Simulation summary

- CHCO(ads) → CHC(ads) + O(ads) on the Pt(111) surface: rev-vdW-DF2 r(C···O) of the scissile bond in the transition structure 2.05 Å, TS imaginary mode frequency with a frozen slab (absolute value) 379 cm⁻¹, net QTAIM charge on the adsorbate in the transition state -0.74 e, ZPE correction to Ea,fwd -0.08 eV
- dissociation step CH₃OH(a) → CH₃(a) + OH(a) on the Si-terminated (101̄1) slab of hexagonal MoSi₂: rev-vdW-DF2 (remark: a structure isn't fully relaxed) r(C···O) of the scissile bond in the transition structure 2.23 Å, TS imaginary mode frequency with a frozen slab (absolute value) 142 cm⁻¹, net QTAIM charge on the adsorbate in the transition state -0.63 e, ZPE correction to Ea,fwd -0.16 eV
- scission of surface-bound CH₂OH into surface-bound CH₂ and OH on the Co/Si termination of CoSi(100): rev-vdW-DF2 r(C···O) of the scissile bond in the transition structure 1.90 Å, TS imaginary mode frequency with a frozen slab (absolute value) 289 cm⁻¹, net QTAIM charge on the adsorbate in the transition state -0.65 e, ZPE correction to Ea,fwd -0.09 eV
- elementary step COH* → OH* + C* on RhAl(110) with mixed Al/Rh termination: rev-vdW-DF2 r(C···O) of the scissile bond in the transition structure 1.92 Å, TS imaginary mode frequency with a frozen slab (absolute value) 257 cm⁻¹, net QTAIM charge on the adsorbate in the transition state -1.03 e, ZPE correction to Ea,fwd -0.06 eV
- reaction CO* → C* + O* on Sc/Si-terminated ScSi(010) (axes c < a < b): rev-vdW-DF2 (remark: the program warned about an electronic state) r(C···O) of the scissile bond in the transition structure 1.99 Å, TS imaginary mode frequency with a frozen slab (absolute value) 409 cm⁻¹, net QTAIM charge on the adsorbate in the transition state -2.65 e, ZPE correction to Ea,fwd -0.05 eV
- CHCO(ads) → CHC(ads) + O(ads) on the Mo(110) surface: rev-vdW-DF2 r(C···O) of the scissile bond in the transition structure 1.57 Å, TS imaginary mode frequency with a frozen slab (absolute value) 386 cm⁻¹, net QTAIM charge on the adsorbate in the transition state -1.77 e, ZPE correction to Ea,fwd -0.06 eV
- surface decomposition of CH₃CH(CH₃)O* to CH₃CHCH₃* + O* on the Al termination of Al₃Ti(110): rev-vdW-DF2 (remark: the barrier may be too low, as DFT didn't follow the whole path) r(C···O) of the scissile bond in the transition structure 2.17 Å, TS imaginary mode frequency with a frozen slab (absolute value) 197 cm⁻¹, net QTAIM charge on the adsorbate in the transition state -1.34 e, ZPE correction to Ea,fwd -0.13 eV
- scission of surface-bound CHOH into surface-bound CH and OH on the Co/Si termination of CoSi₂(110): rev-vdW-DF2 r(C···O) of the scissile bond in the transition structure 1.98 Å, TS imaginary mode frequency with a frozen slab (absolute value) 322 cm⁻¹, net QTAIM charge on the adsorbate in the transition state -1.37 e, ZPE correction to Ea,fwd -0.08 eV
- elementary step CH₃CCHC(CH₃)O* → CH₃CCHCCH₃* + O* at the Al/Sc-terminated (111) surface of Al₃Sc: rev-vdW-DF2 r(C···O) of the scissile bond in the transition structure 1.81 Å, TS imaginary mode frequency with a frozen slab (absolute value) 421 cm⁻¹, net QTAIM charge on the adsorbate in the transition state -2.86 e, ZPE correction to Ea,fwd -0.08 eV
- reaction cyclo[C(CH2CH3)CH(O)CHCHCHCH]* → PhEt* + O* on Ru(10-11), PhEt: ethylbenzene: rev-vdW-DF2 r(C···O) of the scissile bond in the transition structure 1.83 Å, TS imaginary mode frequency with a frozen slab (absolute value) 423 cm⁻¹, net QTAIM charge on the adsorbate in the transition state -0.98 e, ZPE correction to Ea,fwd -0.02 eV
- CC(O)O(ads) → CCO(ads) + O(ads) on the Cu(111) surface: rev-vdW-DF2 r(C···O) of the scissile bond in the transition structure 1.79 Å, TS imaginary mode frequency with a frozen slab (absolute value) 399 cm⁻¹, net QTAIM charge on the adsorbate in the transition state -1.31 e, ZPE correction to Ea,fwd -0.04 eV
- dissociation step *COOH → *CO + *OH on the (110) facet of W: rev-vdW-DF2 r(C···O) of the scissile bond in the transition structure 1.83 Å, TS imaginary mode frequency with a frozen slab (absolute value) 341 cm⁻¹, net QTAIM charge on the adsorbate in the transition state -1.11 e, ZPE correction to Ea,fwd -0.07 eV
- reaction dmap* → CH3CHCH2N(CH3)CH3* + O* on Ni/Si-terminated NiSi(111), dmap: 1-dimethylamino-2-propoxide: rev-vdW-DF2 (remark: further bonds break past the saddle) r(C···O) of the scissile bond in the transition structure 2.09 Å, TS imaginary mode frequency with a frozen slab (absolute value) 279 cm⁻¹, net QTAIM charge on the adsorbate in the transition state -1.30 e, ZPE correction to Ea,fwd -0.15 eV
- dissociation of adsorbed HCO into adsorbed CH and an adsorbed O atom on Ni-terminated δ-Ni₂Si(100) (axes b < a < c): rev-vdW-DF2 r(C···O) of the scissile bond in the transition structure 1.80 Å, TS imaginary mode frequency with a frozen slab (absolute value) 421 cm⁻¹, net QTAIM charge on the adsorbate in the transition state -1.57 e, ZPE correction to Ea,fwd -0.06 eV
- CHOH(ads) → CH(ads) + OH(ads) on γ-TiAl(110) with Al termination: rev-vdW-DF2 r(C···O) of the scissile bond in the transition structure 1.71 Å, TS imaginary mode frequency with a frozen slab (absolute value) 290 cm⁻¹, net QTAIM charge on the adsorbate in the transition state -1.87 e, ZPE correction to Ea,fwd -0.03 eV
- dissociation of adsorbed CF₂C(O)CHC(CF₃)O into CF₃CCHC(CF₂)O* and O* on Al-terminated θ-CuAl₂(001): rev-vdW-DF2 (remark: further bonds break past the saddle) r(C···O) of the scissile bond in the transition structure 1.92 Å, TS imaginary mode frequency with a frozen slab (absolute value) 287 cm⁻¹, net QTAIM charge on the adsorbate in the transition state -3.45 e, ZPE correction to Ea,fwd -0.04 eV